Relaxed structures from a DFT study of the reaction GeCl4(g) + H* → GeCl3* + HCl(g) (exchange with a surface group; the two bonds swap partners) at a surface Sn atom next to Ge on H-covered Ge(001)-2×1

They can include metastable forms and reference structures, such as a clean host or a free molecule. Learned potentials proposed many of the starting structures, and made any amorphous part.

A slab (Cl3Ge112H47Sn), relaxed in r2SCAN+rVV10 with the first 64 atoms held:
163
Lattice="16.001 0 0 0 16.001 0 0 0 27.5" pbc="T T F"
H 2 0.829 6
H 6 0.829 6
H 10.001 0.829 6
H 14.001 0.829 6
H 2 3.171 6
H 6 3.171 6
H 10.001 3.171 6
H 14.001 3.171 6
H 2 4.829 6
H 6 4.829 6
H 10.001 4.829 6
H 14.001 4.829 6
H 2 7.171 6
H 6 7.171 6
H 10.001 7.171 6
H 14.001 7.171 6
H 2 8.83 6
H 6 8.83 6
H 10.001 8.83 6
H 14.001 8.83 6
H 2 11.172 6
H 6 11.172 6
H 10.001 11.172 6
H 14.001 11.172 6
H 2 12.83 6
H 6 12.83 6
H 10.001 12.83 6
H 14.001 12.83 6
H 2 15.172 6
H 6 15.172 6
H 10.001 15.172 6
H 14.001 15.172 6
Ge 2 2 7
Ge 6 2 7
Ge 10.001 2 7
Ge 14.001 2 7
Ge 2 6 7
Ge 6 6 7
Ge 10.001 6 7
Ge 14.001 6 7
Ge 2 10.001 7
Ge 6 10.001 7
Ge 10.001 10.001 7
Ge 14.001 10.001 7
Ge 2 14.001 7
Ge 6 14.001 7
Ge 10.001 14.001 7
Ge 14.001 14.001 7
Ge 0 2 8.414
Ge 4 2 8.414
Ge 8.001 2 8.414
Ge 12.001 2 8.414
Ge 0 6 8.414
Ge 4 6 8.414
Ge 8.001 6 8.414
Ge 12.001 6 8.414
Ge 0 10.001 8.414
Ge 4 10.001 8.414
Ge 8.001 10.001 8.414
Ge 12.001 10.001 8.414
Ge 0 14.001 8.414
Ge 4 14.001 8.414
Ge 8.001 14.001 8.414
Ge 12.001 14.001 8.414
Ge 4.031 0 9.821
Ge 7.968 0 9.823
Ge 12.037 0 9.819
Ge 15.973 0 9.822
Ge 4.026 3.998 9.818
Ge 7.971 4.002 9.826
Ge 12.033 4 9.821
Ge 15.973 3.999 9.82
Ge 4.03 8 9.826
Ge 7.966 8.001 9.826
Ge 12.028 8 9.828
Ge 15.97 8.001 9.824
Ge 4.027 12.003 9.818
Ge 7.971 11.999 9.826
Ge 12.033 12.001 9.82
Ge 15.973 12.002 9.82
Ge 10.005 0 11.141
Ge 2.002 0 11.151
Ge 2 4 11.151
Ge 10.005 4.003 11.154
Ge 1.999 8.001 11.155
Ge 9.994 8 11.16
Ge 2.001 12 11.151
Ge 10.006 11.998 11.153
Ge 5.997 0 11.319
Ge 14.004 0 11.318
Ge 5.991 3.992 11.313
Ge 14.004 3.994 11.312
Ge 5.999 8.001 11.328
Ge 14 8 11.322
Ge 5.991 12.009 11.313
Ge 14.004 12.007 11.312
Ge 2.002 2 12.514
Ge 10.005 1.996 12.507
Ge 2.001 5.999 12.516
Ge 9.999 6.002 12.531
Ge 2.002 10.002 12.518
Ge 10 9.999 12.529
Ge 2.002 14 12.513
Ge 10.006 14.005 12.507
Ge 5.996 1.998 12.784
Ge 14.006 1.998 12.78
Ge 5.969 5.986 12.776
Ge 14.008 5.989 12.772
Ge 5.969 10.015 12.776
Ge 14.009 10.011 12.772
Ge 5.996 14.004 12.783
Ge 14.006 14.002 12.78
Ge 8.081 10.105 14.049
Ge 0.12 2 14.072
Ge 3.88 2.001 14.078
Ge 8.121 1.978 14.062
Ge 11.887 1.995 14.066
Ge 8.08 5.897 14.053
Ge 0.115 5.995 14.068
Ge 3.871 6.002 14.091
Ge 11.901 5.983 14.076
Ge 0.115 10.005 14.068
Ge 3.872 9.998 14.095
Ge 11.902 10.017 14.075
Ge 0.12 14 14.072
Ge 3.88 13.998 14.077
Ge 8.121 14.025 14.06
Ge 11.888 14.005 14.067
Ge 0.751 0 15.333
Ge 3.247 -0.001 15.336
Ge 8.758 0 15.332
Ge 11.252 0 15.333
Ge 8.756 3.946 15.341
Ge 0.75 3.999 15.336
Ge 3.246 3.998 15.346
Ge 11.251 3.986 15.338
Ge 0.736 8 15.323
Ge 0.749 12.002 15.336
Ge 3.245 12.003 15.348
Ge 11.25 12.013 15.337
Ge 8.757 12.055 15.337
Ge 3.228 7.999 15.351
Sn 8.772 8.002 15.425
Ge 11.44 8.001 15.384
H 0.212 -0.001 16.773
H 3.781 -0.001 16.778
H 8.215 -0.001 16.77
H 11.791 0.001 16.773
H 0.204 3.998 16.774
H 3.78 3.997 16.788
H 8.214 3.962 16.777
H 11.787 3.985 16.779
H 0.19 7.999 16.761
H 3.722 7.995 16.8
H 12.059 8.001 16.79
H 0.202 12.001 16.773
H 3.776 12.011 16.79
H 8.217 12.036 16.773
H 11.78 12.01 16.781
Ge 7.423 8.029 17.685
Cl 6.083 9.742 17.717
Cl 6.116 6.297 17.799
Cl 8.491 8.089 19.555
